formula	space group	system	functional	remark	result
NbC	Fm-3m, no. 225	Cu hopping between interstitial positions	DFT (r2SCAN)	not checked against measurements	activation energy for migration in three dimensions 2.34 eV; highest saddle-point energy along the Cu diffusion path relative to bulk Cu 7.71 eV
BN	F-43m	Cl migration by the interstitial mechanism, path: the lowest for long-range travel, charge +1	hybrid DFT (HSE06)	not checked against measurements	migration barrier 2.88 eV; migration volume (positive if pressure raises the barrier) -1.4 Å3; biaxial strain sensitivity of the activation energy for migration, (001) plane, tension positive, signed minimum over orientations -53 meV/%; rate of change of the diffusion barrier with equibiaxial tensile strain in the (001) plane, highest value over orientations 123 meV/%; lowest (signed) strain coefficient of the migration energy among orientations, under uniaxial tension along [110] -122 meV/%; upper limit over orientations of the slope of hopping barrier versus tensile strain, uniaxial loading along [110] 206 meV/%
fcc Rh	-	vacancy-assisted diffusion of substitutional vanadium on Rh sites, path: the lowest for long-range travel	DFT-PBEsol	-	migration barrier 1.74 eV
Al2Ti	Cmmm	Ti vacancy, with the a axis shorter than b	DFT-PBEsol	the same calculation in r2SCAN missed its lab check on diffusion in compounds	migration energy along a 2.37 eV; sum of defect formation energy and migration barrier along a, stoichiometric crystal at 300 °C 3.79 eV; activation energy for migration along [010] 2.37 eV; total diffusion barrier along the b axis including defect formation, at stoichiometry and 300 °C 3.79 eV